CoCr2O4 spinel was studied in HSE06, where its largest single-site spin moment (m_max) equals 2.463 μB. A nanosheet of SnScSbTe4 was studied in PBE, where its calculated minimum direct band gap equals 0.617 eV. Within PET-OMAD-S (machine-learned potential), monoclinic InGaAlN3 (space group Cc, No. 9) is found to have a B0 of 168 GPa. A nanosheet of GaSe (uniaxial strain εyy = -3%, y in-plane and ⊥ shortest lattice vector) was studied in PBE+SOC, where its ionisation energy equals 5.84 eV.